When the association complex formed by WO₂Cl₂ and Zn(C₂H₅)₂ in the gas phase before they exchange ligands to yield WO₂(C₂H₅)Cl and Zn(C₂H₅)Cl (multiplicity: singlet) is calculated with ωB97X-D3(BJ), the entropy change from the isolated reactants at 298 K and 1 bar is -168.9 J/(mol K) and the q_Hirshfeld (first reactant fragment) is 0.08 e. We ran r2SCAN meta-GGA on interstitial H at the coincidence interface of Si-terminated NiSi2(111) with Ti-terminated TiN(111) (solute coverage 1 atom per 0.88 nm², 7:12 coincidence cell, 10.9° rotation, TiN strained -2.8% and -2.8%) (remark: not checked against measurements; an idealized interface, with no sites tried inside the TiN) and found that its E_seg,min (bulk interstitial reference in NiSi₂, negative = bound) is -2.06 eV. When C on Si's site next to interstitial N in diamond cubic Si (Fd-3m) (charge +1, Cs symmetry, atom: the defect's N, with 3 Si as neighbours) is calculated with r2SCAN meta-GGA, the on-site IFC along the stiffest principal axis (rest of the lattice fixed) is 30.5 eV/Å², the second-largest eigenvalue of the single-atom Hessian (all other atoms frozen) is 23.7 eV/Å² and the self-force constant along the softest principal axis with the rest of the lattice frozen is 4.23 eV/Å². When an O atom (bonded to 3 Ga; 3.65 Å from the defect) at an O vacancy holding two H (charge 0; as two H on metals; the missing O was bonded to 2 In and 2 Ga; nearest metals Ga at 2.1 Å, In at 2.1 Å, Ga at 2.2 Å, In at 2.5 Å and Ga at 3.3 Å) in amorphous ternary oxide containing indium and gallium in a mole ratio of 3 to 1 is calculated with HSE06 on r2SCAN geometries (remark: such values missed their lab check; a learned potential made the glass), the oxygen-17 quadrupolar coupling C_Q is 3.44 MHz. When interstitial B in zinc-blende SiGe (F-43m) (an ordered alloy, charge -1, Cs symmetry) is calculated with PBEsol at r2SCAN's lattice (remark: the defect has a further local mode, which wasn't calculated; may depend on the cell's size and k-points), the average distance between the defect B atom and 3 neighboring Si atoms is 2.057 angstrom. We ran RPBE//rev-vdW-DF2 on an adlayer of iPr-amd on Ni/Si-terminated NiSi(010) (axes b < a < c) (1.73 nm² cell, iPr-amd: N,N'-diisopropylacetamidinate) (remark: not checked against measurements) and found that its coverage-dependent average formation energy per adsorbate, θ = 0.6 nm⁻², relative to CH₄, NH₃ and H₂ in the gas phase is 7.78 eV, its coverage-dependent average formation energy per adsorbate, θ = 1.2 nm⁻², relative to CH₄, NH₃ and H₂ in the gas phase is 8.15 eV and its coverage-dependent average formation energy per adsorbate, θ = 1.7 nm⁻², relative to CH₄, NH₃ and H₂ in the gas phase is 8.61 eV. We ran RPBE on rescaled rev-vdW-DF2 geometries on Mo in place of one Si atom 2.7 Å below the Si-terminated hexagonal MoSi2(10-11) surface (remark: the same calculation in rev-vdW-DF2 missed its lab check on pure metals) and found that its formation energy of substitutional Mo on the Si site (referenced to the elemental solids) is 1.71 eV and its E_seg (vs. equivalent site 4.5 Å deep, negative when this site is preferred) is -0.53 eV. When hydrolytic cleavage of the indium–nitrogen bond of the InN model compound In(OH)₂(H₂O)-NHIn(OH)₂(H₂O) by H2O in an aqueous medium (model with 3 extra explicit waters, bond hydrolysis in pure water) is calculated with r2SCAN-D4/SMD//B3LYP-D4 (remark: this method missed its lab check; the change with temperature is unreliable; the metal has fewer neighbors than in many solids, so may react far more easily than its film; the metal may hold too few waters; ωB97M-V's barriers on metals are below measured ones; forms with a further bridge, which can be much lower, were left out), the log10 of the per-bond transition state theory rate in s⁻¹ at 80 °C in pure H2O is 4.0 and the log10 of the per-bond transition state theory rate in s⁻¹ at 160 °C in pure H2O is 5.7.